Calculated properties

Calculations on BaPbI [R-3m] (+2% uniaxial strain along [11-20]) with r2SCAN+D3(BJ) yield a total energy per atom referenced to zero strain of 1.265 meV per atom and a σ (uniaxial, tension positive) of 0.461 GPa. With DFT-PBEsol, we obtain for cubic CsCaBr3 (+1% uniaxial strain along [001], other dimensions held) a total energy per atom referenced to zero strain of 0.461 meV per atom and a σ (uniaxial, tension positive) of 0.473 GPa. With BLYP, we obtain for Ca4OS3 [Pmn2_1] (+2.4% shear strain between [100] and [010]) a total energy per atom referenced to zero strain of 0.214 meV per atom and a tangential stress of 0.109 GPa. With optB88-vdW, we obtain for BaCaAs2 [P-6m2] (-1% uniaxial strain along [1-100]) a total energy per atom referenced to zero strain of 0.540 meV per atom and a σ (uniaxial, tension positive) of -0.544 GPa. Calculations on RuSe2 [C2/m] (+3.6% shear strain between [001] and [010]) with HSE06+D3(BJ) yield a total energy per atom referenced to zero strain of 6.340 meV per atom and a tangential stress of 2.991 GPa. With MS2, we obtain for zinc blende SiGe (+2.4% biaxial strain in the (110) plane, other dimensions held) a total energy per atom referenced to zero strain of 16.51 meV per atom and a direction-averaged in-plane stress σ_ip (positive for tension) of 4.849 GPa. Calculations on fluorite-type PtGa2 [Fm-3m] (-1% uniaxial strain along [001]) with SevenNet-0 (machine-learned potential) yield a total energy per atom referenced to zero strain of -0.149 meV per atom and a σ (uniaxial, tension positive) of 0.257 GPa. Calculations on VPd3 [Pm-3m] (+1.6% biaxial strain in the (111) plane) with SCAN+rVV10 (remark: not the ground state; doubtful) yield a total energy per atom referenced to zero strain of 7.513 meV per atom. With PET-OMat-S (machine-learned potential), we obtain for Ru2CoAl4 [R-3m] (-2% uniaxial strain along [11-20]) a total energy per atom referenced to zero strain of 2.946 meV per atom and a σ (uniaxial, tension positive) of -3.130 GPa. Calculations on LaTaO4 [I4_1/a] (+2.4% biaxial strain in the (001) plane) with SCAN+rVV10 yield a total energy per atom referenced to zero strain of 11.54 meV per atom and a direction-averaged in-plane stress σ_ip (positive for tension) of 5.529 GPa. Calculations on YAl2 [P6/mmm] (-2% biaxial strain in the (0001) plane) with TPSS (remark: doubtful) yield a total energy per atom referenced to zero strain of 8.782 meV per atom. Calculations on Cd2Sn2P3Sb [C2] (+4.5% biaxial strain in the (010) plane) with DFT-r2SCAN yield a total energy per atom referenced to zero strain of 24.55 meV per atom and a direction-averaged in-plane stress σ_ip (positive for tension) of 3.013 GPa. With r2SCAN+D3(BJ)-ATM, we obtain for Sr2HfO4 [Pbam] (+3% biaxial strain in the (001) plane, other dimensions held) a total energy per atom referenced to zero strain of 22.38 meV per atom and a direction-averaged in-plane stress σ_ip (positive for tension) of 7.521 GPa. With DFT-r2SCAN, we obtain for Ta3Pd2 [I4/mmm] (+1% biaxial strain in the (001) plane) (remark: doubtful) a total energy per atom referenced to zero strain of 2.918 meV per atom. Calculations on YScInN3 [Imm2] (-1.5% biaxial strain in the (001) plane) with DFT-PBEsol yield a total energy per atom referenced to zero strain of 7.118 meV per atom and a direction-averaged in-plane stress σ_ip (positive for tension) of -6.008 GPa. Calculations on Sn2As2Te5 [P-3m1] (+2% biaxial strain in the (0001) plane, other dimensions held) with rVV10 yield a total energy per atom referenced to zero strain of 7.551 meV per atom and a direction-averaged in-plane stress σ_ip (positive for tension) of 1.848 GPa.